First-principles data

amorphous InGaZnO4 (cooled at 3 K/ps), O atom (bonded to 1 In and 2 Ga; 3.95 Å from the defect) at interstitial H (charge +1; as a hydroxyl; nearest metals Ga at 2.4 Å, In at 2.6 Å, Zn at 2.7 Å, Zn at 2.7 Å and Ga at 2.9 Å) by HSE06 on r2SCAN geometries (remark: such values missed their lab check; a learned potential made the glass) -> electric quadrupole coupling constant C_Q of the O-17 nucleus 6.13 MHz